Calculations on triisobutylaluminium adsorbed on a full inhibitor layer of (dimethylamino)trimethylsilane (bound by SiMe3(NMe2) + H* → SiC3H9* + C2H7N; 2.8 per nm²), less one molecule per cell, on amorphous SiO2 with 4.1 OH per nm² (1.45 nm² cell) with HSE06-D3(BJ)//r2SCAN+rVV10 (remark: not checked against measurements; one patch of a glass that a learned potential made; the slab has a lower form) yield an energy of molecular adsorption, with negative values meaning bound of -1.11 eV. With transition-state theory on r2SCAN+rVV10, we obtain for the reaction HfCp2Cl2 → Hf(C5H5)Cl2* + C5H5* (with further changes of bonds; HfCp2Cl2 = dichlorobis(cyclopentadienyl)hafnium) on disordered RuO2 on Ru(0001) with an OH density of 3.8 nm⁻² (ruthenium native-oxide model) (at a gas pressure of 10 Pa, in a 1.57 nm² simulation cell) (remark: this method missed its lab check on sticking probabilities; a lower path may exist; includes a rearrangement of the surface; one patch of a glass that a learned potential made; other bonds change too; with estimated vibrations) a log10 of the attempt frequency for reaction from the adsorbed state in s⁻¹ at 250 °C of 13.1 and a log10(k/s⁻¹) from the adsorbed state at 250 °C of 4.7. With RPBE//r2SCAN+rVV10, we obtain for the reaction HfCl4 → HfCl3* + Cl* on β-Mo2N-type W2N(001), tetragonal, bare (in-plane cell area 1.46 nm²) (remark: r2SCAN+rVV10 missed its lab check on barriers; its electronic state is in doubt; the slab has a lower form) an activation barrier from the adsorbed state of 0.79 eV and an energy of the transition state with respect to the separated reactants of -1.26 eV. With transition-state theory on ωB97M-V//r2SCAN+rVV10, we obtain for the reaction RuCp2 → Ru(C5H5)* + C5H5* (RuCp2 = bis(cyclopentadienyl)ruthenium) on unpassivated a-HfO2 slab without adsorbates (at a gas pressure of 10 Pa, in a 1.19 nm² simulation cell) (remark: r2SCAN+rVV10 missed its lab check on sticking probabilities; an approximate top, which may be no true saddle; one patch of a glass that a learned potential made) an Arrhenius activation energy of the surface reaction starting from the adsorbed state at 250 °C of 1.80 eV, a log10(k/s⁻¹) from the adsorbed state at 250 °C of -4.4, a log10 of the backward rate constant (s⁻¹) at 250 °C of -0.6 and a log10(forward TOF / s⁻¹) at 250 °C, without the back reaction of -6.0. Calculations on the reaction [C4H9S]* + CoCp2 → C5H5* + [C4H9S]Co(C5H5) (CoCp2 = bis(cyclopentadienyl)cobalt) at a full inhibitor layer of butanethiol (bound by BuSH → C4H9S* + ½ H2; 6.1 per nm²), less one molecule per cell, on clean (0001) surface of cobalt (at a gas pressure of 10 Pa, in a 1.47 nm² simulation cell) with transition-state theory on optB88-vdW//r2SCAN+rVV10 (remark: not checked against measurements; a structure isn't fully relaxed; an inhibitor lifts off the surface, over an unknown barrier; from a constrained structure, not a true saddle; its electronic state is in doubt; with estimated vibrations) yield a log10(k/s⁻¹) from the adsorbed state at 250 °C of -13.4. With ωB97M-V//r2SCAN+rVV10, we obtain for the reaction C4H10O3P* + H2O → BuPO3H2 + OH* at a full inhibitor layer of butylphosphonic acid (bound by BuPO3H2 + OH* → PC4H10O3* + H2O; 1.4 per nm²) on amorphous WO3, OH coverage 4.1 nm⁻² (native WOx model) (in-plane cell area 1.46 nm²) (remark: r2SCAN+rVV10 missed its lab check on layers' densities and losses; one patch of a glass that a learned potential made) a reaction energy from the separated reactants to the adsorbed products of -0.01 eV, an overall energy change of reaction from isolated reactants to isolated products of 1.24 eV and an energy required to desorb the gaseous product of 1.25 eV. Calculations on H2 adsorbed on a full inhibitor layer of (dimethylamino)trimethylsilane (bound by SiMe3(NMe2) → SiC5H14N* + ½ H2; 2.0 per nm²) on bare W(110) (1.48 nm² cell) with transition-state theory on optB88-vdW//r2SCAN+rVV10 (remark: r2SCAN+rVV10 missed its lab check on layers' densities and losses) yield a log10[k_des,mol (s⁻¹)] at 150 °C of 11.9, a log10[k_des,mol (s⁻¹)] at 250 °C of 11.8, a log10[k_des,mol (s⁻¹)] at 350 °C of 11.8 and a log10[k_des,mol (s⁻¹)] at 450 °C of 11.7. With rev-vdW-DF2//r2SCAN+rVV10, we obtain for the reaction O-[C4H12NSi]* + HfCl4 → O-HfCl3* + [C4H12NSi]Cl at a full inhibitor layer of bis(dimethylamino)dimethylsilane (bound by SiMe2(NMe2)2 + H* → SiC4H12N* + C2H7N; 2.0 per nm²) on native oxide of molybdenum, modeled as amorphous MoO3 with 4.1 OH per nm² (in-plane cell area 1.46 nm²) (remark: not checked against measurements; an unconfirmed saddle; one patch of a glass that a learned potential made) an energy of the transition state with respect to the separated reactants of 0.15 eV and an activation barrier from the adsorbed state of 1.04 eV. Calculations on the reaction Si(OH)(OtBu)3 → Si(OtBu)3* + OH* (Si(OH)(OtBu)3 = tris(tert-butoxy)(hydroxy)silane) at a full inhibitor layer of aniline (bound by aniline → C6H6N* + ½ H2; 2.6 per nm²) on clean (110) surface of molybdenum (in-plane cell area 1.54 nm²) with optB88-vdW//r2SCAN+rVV10 (remark: not checked against measurements; an unconfirmed saddle; the inhibitors move aside, over an unknown barrier) yield an energy of the transition state with respect to the separated reactants of 2.23 eV, an activation barrier from the adsorbed state of 3.40 eV and a shift of the transition-state energy by the inhibitor, inhibited less uninhibited surface, each at its best site of 3.94 eV. Calculations on the reaction N-H* + Ru(EtCp)2 → N-Ru(EtCp)* + EtCpH (Ru(EtCp)2 = bis(ethylcyclopentadienyl)ruthenium) on θ-TaN(0001) (full NH layer at the lattice positions of the next N) (in-plane cell area 0.89 nm²) with rev-vdW-DF2//r2SCAN+rVV10 (remark: not checked against measurements; its electronic state is in doubt) yield a reaction energy from the separated reactants to the adsorbed products of 0.89 eV, an overall energy change of reaction from isolated reactants to isolated products of 1.53 eV, an energy of the separated products relative to the separated reactants, with surface annealing of 1.13 eV and an energy required to desorb the gaseous product of 0.64 eV. Calculations on HfCl4 adsorbed on a full inhibitor layer of CF3C2H4SH (bound by CF3C2H4SH → C3H4SF3* + ½ H2; 5.7 per nm²) on clean (0001) surface of ruthenium (at a gas pressure of 10 Pa, in a 1.57 nm² simulation cell) with transition-state theory on rev-vdW-DF2//r2SCAN+rVV10 (remark: not checked against measurements; with estimated vibrations) yield a log10(equilibrium coverage) of the molecularly adsorbed species at 250 °C, as a fraction of sites and with reactions neglected of -11.0. With r2SCAN+rVV10, we obtain for H2 adsorbed on hydroxylated monoclinic ZrO2(-111), with 4.5 bridging OH per nm², carrying the product of O-H* + Mo(NMe2)4 → O-Mo(NMe2)3* + HNMe2 (in-plane cell area 1.33 nm²) (remark: not checked against measurements; a bond of the adsorbed molecule is much longer than in the gas; includes a rearrangement of the surface; the precursor's own reaction is doubtful) an energy of molecular adsorption, with negative values meaning bound of -0.23 eV. Calculations on the reaction C5H4N* + H2 → pyridine + H* at a full inhibitor layer of pyridine (bound by pyridine → C5H4N* + H*; 3.8 per nm²) on bare C54-TiSi2(001) (1.57 nm² cell) with optB88-vdW//r2SCAN+rVV10 (remark: r2SCAN+rVV10 missed its lab check on layers' densities and losses; the slab has a lower form) yield an energy of the separated products relative to the separated reactants, with surface annealing of 1.49 eV. Calculations on the reaction C4H7O2* + H2O → nPrCOOH + OH* at a full inhibitor layer of butanoic acid (bound by nPrCOOH → C4H7O2* + ½ H2; 6.1 per nm²) on clean (111) surface of copper (at a gas pressure of 10 Pa, in a 1.48 nm² simulation cell) with transition-state theory on rev-vdW-DF2//r2SCAN+rVV10 (remark: r2SCAN+rVV10 missed its lab check on layers' densities and losses; a higher saddle may lie on the way; a lower path may exist; may be too slow, as its settled product isn't used) yield a log10 of the backward rate constant (s⁻¹) at 250 °C of 7.4 and a log10 of the reaction probability at 250 °C of -8.3. Calculations on H2 adsorbed on Si(100)-(2×1), with one H on each dimer atom, carrying the product of Si-H* + Ru(tmm)(CO)3 → Si-Ru(CO)3(tmm·H)* (in-plane cell area 1.18 nm²) with transition-state theory on r2SCAN+rVV10 (remark: not checked against measurements; the precursor's own reaction is doubtful) yield a log10 of the pre-exponential factor for molecular desorption in s⁻¹ at 250 °C of 11.8, a log10[k_des,mol (s⁻¹)] at 150 °C of 12.4, a log10[k_des,mol (s⁻¹)] at 250 °C of 12.3, a log10[k_des,mol (s⁻¹)] at 350 °C of 12.2 and a log10[k_des,mol (s⁻¹)] at 450 °C of 12.1. Calculations on the reaction Hf(OtBu)4 → Hf(OtBu)3* + OtBu* (opening one of the surface's Si-N bonds; Hf(OtBu)4 = tetrakis(tert-butoxo)hafnium) on amorphous Si3N4 bearing 4.3 fluorine atoms and 4.3 NH groups per square nanometer (at a gas pressure of 10 Pa, in a 1.16 nm² simulation cell) with transition-state theory on rev-vdW-DF2//r2SCAN+rVV10 (remark: this method missed its lab check on sticking probabilities; a higher saddle may lie on the way; crowded by its periodic images; its edge-sharing tetrahedra may be unusually reactive; one patch of a glass that a learned potential made; the slab has a lower form; with estimated vibrations) yield a log10(k/s⁻¹) from the adsorbed state at 250 °C of 5.3.